Relaxed structures from a DFT study of N2H4 adsorbed on amorphous HfO2 with 6.7 F per nm²

They can include metastable forms and reference structures, such as a clean host or a free molecule. Learned potentials proposed many of the starting structures, and made any amorphous part.

A slab (F8H10Hf28N2O55), relaxed in r2SCAN+rVV10 with the first 49 atoms held:
103
Lattice="11.0452 0 0 -0.3012 10.8186 0 0 0 30" pbc="T T F"
H 3.936 6.808 5
O 4.146 7.473 5.655
H 0.503 1.544 6.021
H 2.618 3.776 6.006
O 1.034 0.885 6.479
O 1.971 3.436 6.627
H 6.892 8.544 6.691
O 1.544 9.102 6.869
O 9.528 8.735 7.066
Hf 3.057 7.979 7.209
H 4.377 10.627 7.22
O 2.018 6.307 7.3
O 4.565 9.685 7.311
O 6.901 8.257 7.61
Hf -0.088 9.996 7.559
O 10.165 4.413 7.75
Hf 2.333 1.742 7.914
O 4.261 1.958 7.916
Hf 1.026 4.792 7.981
H 6.879 6.044 7.958
O 9.872 0.572 8.287
O 6.962 5.309 8.578
O 7.571 2.533 8.751
Hf 8.725 8.243 8.782
O 1.72 0.124 8.932
Hf 5.617 9.168 9.042
O 1.548 3.061 9.13
Hf 8.717 4.309 9.109
O 3.958 7.954 9.117
Hf 5.618 2.347 9.356
O 9.403 6.454 9.389
O 10.53 9.066 9.431
O 5.564 0.263 9.567
Hf 8.797 1.012 9.78
O 7.66 9.826 9.836
O 0.983 5.385 9.872
O 5.046 4.194 9.951
O 6.887 7.56 9.973
O 9.74 2.813 10.215
Hf 6.206 5.764 10.69
O 1.466 8.172 10.661
Hf 0.733 10.249 10.7
Hf -0.152 6.857 10.828
Hf 0.517 3.438 10.92
O 7.726 4.499 10.956
O 4.279 2.079 11.061
O 6.846 1.814 11.203
Hf 3.387 7.977 11.179
O 5.192 9.052 11.168
O 9.956 0.189 11.267
O 0.986 1.505 11.355
O 4.182 6.143 11.36
Hf 5.148 0.306 11.648
O 10.296 5.045 11.607
O 2.776 10.193 11.584
Hf 7.389 8.707 11.737
Hf 4.02 3.968 11.781
O 9.419 8.125 11.793
O 2.039 4.136 12.194
O 6.887 6.839 12.381
O 6.675 10.457 12.51
Hf 7.376 3.173 12.628
O 5.753 4.351 12.646
O 0.424 9.897 12.723
O 0.386 6.871 12.94
Hf 10.749 1.073 12.997
O 2.962 8.088 13.232
O 8.805 1.786 13.318
O -0.045 3.158 13.259
O 3.767 2.782 13.537
O 4.431 0.144 13.564
Hf 10.262 5.148 13.59
O 8.295 4.739 13.745
Hf 10.124 8.604 13.745
Hf 2.214 10.116 13.757
O 7.893 8.707 13.86
O 1.554 1.179 14.025
Hf 1.881 3.366 14.143
Hf 7.847 0.187 14.17
O 6.424 1.842 14.168
Hf 7.446 6.62 14.283
Hf 1.9 6.86 14.412
O 9.566 10.521 14.353
O 3.252 5.169 14.497
F 5.36 6.925 14.497
O 9.462 6.837 14.636
Hf 4.544 1.68 14.897
O 0.792 5.051 14.858
O 0.958 8.628 14.87
F 3.406 0.039 15.69
F 6.698 5.295 15.749
F 2.754 2.642 15.873
F 5.079 3.471 15.936
Hf 4.616 5.517 15.891
F 6.671 10.559 15.907
F 3.144 7.135 16.074
N 7.045 7.727 16.437
H 7.217 8.736 16.439
H 5.112 8.224 16.517
N 5.691 7.485 16.913
H 7.679 7.286 17.096
F 4.078 5.253 17.707
H 5.644 7.588 17.924

A slab (F8H10Hf28N2O55), relaxed in r2SCAN+rVV10 with the first 49 atoms held:
103
Lattice="11.0452 0 0 -0.3012 10.8186 0 0 0 30" pbc="T T F"
H 3.936 6.808 5
O 4.146 7.473 5.655
H 0.503 1.544 6.021
H 2.618 3.776 6.006
O 1.034 0.885 6.479
O 1.971 3.436 6.627
H 6.892 8.544 6.691
O 1.544 9.102 6.869
O 9.528 8.735 7.066
Hf 3.057 7.979 7.209
H 4.377 10.627 7.22
O 2.018 6.307 7.3
O 4.565 9.685 7.311
O 6.901 8.257 7.61
Hf -0.088 9.996 7.559
O 10.165 4.413 7.75
Hf 2.333 1.742 7.914
O 4.261 1.958 7.916
Hf 1.026 4.792 7.981
H 6.879 6.044 7.958
O 9.872 0.572 8.287
O 6.962 5.309 8.578
O 7.571 2.533 8.751
Hf 8.725 8.243 8.782
O 1.72 0.124 8.932
Hf 5.617 9.168 9.042
O 1.548 3.061 9.13
Hf 8.717 4.309 9.109
O 3.958 7.954 9.117
Hf 5.618 2.347 9.356
O 9.403 6.454 9.389
O 10.53 9.066 9.431
O 5.564 0.263 9.567
Hf 8.797 1.012 9.78
O 7.66 9.826 9.836
O 0.983 5.385 9.872
O 5.046 4.194 9.951
O 6.887 7.56 9.973
O 9.74 2.813 10.215
Hf 6.206 5.764 10.69
O 1.466 8.172 10.661
Hf 0.733 10.249 10.7
Hf -0.152 6.857 10.828
Hf 0.517 3.438 10.92
O 7.726 4.499 10.956
O 4.279 2.079 11.061
O 6.846 1.814 11.203
Hf 3.387 7.977 11.179
O 5.192 9.052 11.168
O 9.956 0.189 11.267
O 0.986 1.505 11.355
O 4.182 6.143 11.36
Hf 5.148 0.305 11.648
O 10.296 5.045 11.607
O 2.777 10.193 11.584
Hf 7.389 8.707 11.737
Hf 4.02 3.968 11.781
O 9.419 8.124 11.793
O 2.04 4.136 12.194
O 6.886 6.839 12.381
O 6.675 10.457 12.51
Hf 7.377 3.173 12.628
O 5.753 4.351 12.646
O 0.425 9.896 12.723
O 0.386 6.871 12.94
Hf 10.749 1.073 12.997
O 2.963 8.088 13.232
O 8.806 1.786 13.318
O -0.045 3.158 13.26
O 3.767 2.782 13.537
O 4.431 0.144 13.564
Hf 10.263 5.149 13.59
O 8.296 4.739 13.744
Hf 10.125 8.604 13.745
Hf 2.215 10.116 13.757
O 7.894 8.707 13.86
O 1.554 1.179 14.025
Hf 1.881 3.366 14.143
Hf 7.848 0.186 14.17
O 6.424 1.841 14.168
Hf 7.446 6.619 14.283
Hf 1.901 6.86 14.412
O 9.566 10.521 14.353
O 3.252 5.169 14.497
F 5.36 6.927 14.5
O 9.463 6.837 14.636
Hf 4.544 1.68 14.897
O 0.792 5.051 14.859
O 0.958 8.628 14.87
F 3.405 0.04 15.69
F 6.699 5.294 15.747
F 2.755 2.642 15.873
F 5.079 3.471 15.936
Hf 4.617 5.516 15.891
F 6.675 10.56 15.909
F 3.146 7.136 16.074
N 7.047 7.727 16.435
H 7.212 8.736 16.432
H 5.113 8.219 16.539
N 5.697 7.477 16.92
H 7.689 7.293 17.092
F 4.077 5.252 17.707
H 5.66 7.57 17.933

A slab (F8H10Hf28N2O55), relaxed in r2SCAN+rVV10 with the first 49 atoms held:
103
Lattice="11.0452 0 0 -0.3012 10.8186 0 0 0 30" pbc="T T F"
H 3.936 6.808 5
O 4.146 7.473 5.655
H 0.503 1.544 6.021
H 2.618 3.776 6.006
O 1.034 0.885 6.479
O 1.971 3.436 6.627
H 6.892 8.544 6.691
O 1.544 9.102 6.869
O 9.528 8.735 7.066
Hf 3.057 7.979 7.209
H 4.377 10.627 7.22
O 2.018 6.307 7.3
O 4.565 9.685 7.311
O 6.901 8.257 7.61
Hf -0.088 9.996 7.559
O 10.165 4.413 7.75
Hf 2.333 1.742 7.914
O 4.261 1.958 7.916
Hf 1.026 4.792 7.981
H 6.879 6.044 7.958
O 9.872 0.572 8.287
O 6.962 5.309 8.578
O 7.571 2.533 8.751
Hf 8.725 8.243 8.782
O 1.72 0.124 8.932
Hf 5.617 9.168 9.042
O 1.548 3.061 9.13
Hf 8.717 4.309 9.109
O 3.958 7.954 9.117
Hf 5.618 2.347 9.356
O 9.403 6.454 9.389
O 10.53 9.066 9.431
O 5.564 0.263 9.567
Hf 8.797 1.012 9.78
O 7.66 9.826 9.836
O 0.983 5.385 9.872
O 5.046 4.194 9.951
O 6.887 7.56 9.973
O 9.74 2.813 10.215
Hf 6.206 5.764 10.69
O 1.466 8.172 10.661
Hf 0.733 10.249 10.7
Hf -0.152 6.857 10.828
Hf 0.517 3.438 10.92
O 7.726 4.499 10.956
O 4.279 2.079 11.061
O 6.846 1.814 11.203
Hf 3.387 7.977 11.179
O 5.192 9.052 11.168
O 9.956 0.184 11.263
O 0.987 1.501 11.348
O 4.187 6.15 11.362
O 10.291 5.049 11.61
O 2.786 10.203 11.586
Hf 5.145 0.308 11.658
Hf 7.387 8.712 11.734
Hf 4.027 3.965 11.803
O 9.412 8.122 11.804
O 2.04 4.128 12.173
O 6.863 6.84 12.39
O 6.685 10.445 12.516
Hf 7.377 3.161 12.626
O 5.77 4.377 12.658
O 0.43 9.901 12.723
O 0.399 6.864 12.931
Hf 10.748 1.075 12.988
O -0.044 3.158 13.235
O 2.966 8.104 13.234
O 8.816 1.79 13.322
O 3.768 2.783 13.533
O 4.453 0.13 13.587
Hf 10.287 5.133 13.591
O 8.298 4.742 13.761
Hf 10.139 8.616 13.753
Hf 2.228 10.122 13.762
O 7.9 8.681 13.895
O 1.539 1.202 14.025
O 6.44 1.843 14.119
Hf 1.901 3.33 14.11
Hf 7.861 0.183 14.181
Hf 7.504 6.621 14.243
O 9.574 10.52 14.342
O 3.302 5.242 14.355
Hf 1.889 6.874 14.398
O 9.492 6.827 14.618
F 5.482 7.191 14.726
O 0.837 5.039 14.841
Hf 4.602 1.658 14.93
O 0.951 8.63 14.867
F 3.293 0.021 15.647
F 5.218 3.661 15.648
Hf 4.621 5.592 15.741
F 2.825 2.725 15.872
F 6.774 5.666 15.945
F 6.719 10.698 15.926
F 3.162 7.109 16.065
N 5.18 1.4 17.175
H 6.132 1.714 17.348
H 5.21 0.409 17.405
F 4.214 5.233 17.577
H 3.403 1.772 17.97
H 4.393 3.029 18.012
N 4.357 2.03 18.211
